Calculated properties

[rev-vdW-DF2] hydroxylated α-cristobalite SiO2(101) (single silanols, 4.9 OH/nm²), band of the Hf-O stretch of OH bonded to Hf (mixed with the bend of OH bonded to Hf; the 3rd highest in wavenumber of 3 such; 2 modes per cell) at the reacting site before the step Hf-O-H* + GaMe3 → Hf-O-GaMe2* + CH4 (earlier: HfCl4 binds at O-H and loses Cl as HCl, then H2O replaces the grafted group's Cl with OH, releasing HCl (three times)), 1.6 nm² supercell (remark: such values missed their lab check in r2SCAN+rVV10): intensity-weighted mean harmonic frequency = 531 cm⁻¹
[GGA-PBEsol] otherwise H-saturated Si(110) surface, band of the rock of AsH2 bonded to Ge (mixed with the wag of AsH2 bonded to Ge; one mode per cell) at the reacting site after the step AsH3(g) → AsH2* + H* (at two bonded surface atoms (bare Ge and bare Ge)), 1.3 nm² supercell (remark: the product may have lower forms): wave number (harmonic) = 588 cm⁻¹
[rev-vdW-DF2] (-111) facet of monoclinic HfO2 hydroxylated to 2.3 terminal and 2.3 bridging OH sites per nm², band of the bend of OH bonded to two Hf (the lower in wavenumber of 2 such; 2 modes per cell) at the reacting site before the step O-H* + Si2Cl6 → O-Si(SiCl3)Cl2* + HCl (SiCl3 = trichlorosilyl), 1.3 nm² supercell (remark: such values missed their lab check in r2SCAN+rVV10): intensity-weighted mean harmonic frequency = 939 cm⁻¹